Formula & Functional & Remark & Result \\
\hline
F-43m InAs(110) on I-42d CuGaTe2(110) & r2SCAN+rVV10 with HSE06 band edges & this method missed its lab check & conduction band discontinuity ΔE_c (positive if higher in InAs) -1.09 eV \\
F-43m AlSb(100) on F-43m ZnTe(100), fit 2 & r2SCAN+rVV10 & this method missed its lab check & conduction band discontinuity ΔE_c (positive if higher in AlSb) -0.30 eV \\
I-42d CuGaSe2(110) on F-43m ZnSe(110) & r2SCAN+rVV10 & this method missed its lab check & conduction band discontinuity ΔE_c (positive if higher in CuGaSe2) -0.23 eV \\
F-43m AlAs(110) on F-43m ZnSe(110) & r2SCAN+rVV10 with HSE06 band edges & this method missed its lab check & conduction band discontinuity ΔE_c (positive if higher in AlAs) 0.20 eV \\